DFT results

- Ca₄MgO₅ (space group R3̄m, No. 166): r²SCAN+U volume 12.9 Å³ per atom
- Ag₂Ir₂O₅ (space group C2/m, No. 12): r2SCAN (remark: the magnetic order is undecided) largest atomic moment 0.11 μB, magnetisation 0.01 T, size of the spin polarisation at Fermi level 19 %, lead of parallel spins over the best other order 1 meV per magnetic atom
- Ir₂MnSn (space group I4/mmm, No. 139): r2SCAN energy of formation -0.33 eV per atom
- HfTi₃O₅ (space group Imm2, No. 44): r²SCAN+U energy of formation -2.87 eV per atom
- In₂TaO₅ (space group Immm, No. 71): r2SCAN energy of formation -2.12 eV per atom
- Mn₃Pd₂Zn (space group C2/m, No. 12): r2SCAN volume 14.9 Å³ per atom
- CdPd₃Te₄ (space group I4̄2m, No. 121): a learned potential, on a structure that the potential relaxed and DFT didn't volume by a learned potential, on a structure that it relaxed and DFT didn't 22.14 Å³ per atom, formation energy by a learned potential, on a structure that it relaxed and DFT didn't -0.140 eV per atom, energy above rivals by a learned potential, on a structure that it relaxed and DFT didn't 286 meV per atom
- GeNbO₃F (space group P2₁/c, No. 14): HSE06 calculated band gap 3.58 eV